At the HISS+SOC level, ScAsS4 (space group #82) shows an atomic volume of 26.5 Å³ per atom.

At the DFT (PBEsol) level, In4Ga3P5Bi2 (space group R3m) shows an atomic volume of 21.2 Å³ per atom.

According to r2SCAN meta-GGA, HgPbSTe (space group #160) has an atomic volume of 35.0 Å³ per atom.

According to DFT (PBEsol), V3Fe2 (space group C2/m) has an atomic volume of 11.6 Å³ per atom.

According to r²SCANh, lead tin selenide (PbSn2Se3) (space group #71) has an atomic volume of 28.2 Å³ per atom.

At the PET-OMat-S (machine-learned potential) level, alpha-CsReO4 (space group I41/amd) (at 4 GPa) shows an atomic volume of 19.5 Å³ per atom.

According to PET-OMat-S (machine-learned potential), cobalt gallium germanide (Co2GaGe) (space group #225) has an atomic volume of 12.2 Å³ per atom.

At the r2SCAN meta-GGA level, BaMgBi2 (space group I4/mmm) shows an atomic volume of 34.6 Å³ per atom.

At the AM05 level, the Nb-Ru-Ti compound Nb3Ru4Ti (space group #139) shows an atomic volume of 15.1 Å³ per atom.

According to r2SCAN meta-GGA, the Ta-Ti compound TaTi3 (space group #139) has an atomic volume of 17.6 Å³ per atom.

According to DFT (PBEsol), Cd2Al2SiGeO8F2 (space group #5) has an atomic volume of 10.9 Å³ per atom.

According to r²SCAN+rVV10, Ti2NbSiGe5 (space group C2) (at 8 GPa) has an atomic volume of 14.7 Å³ per atom.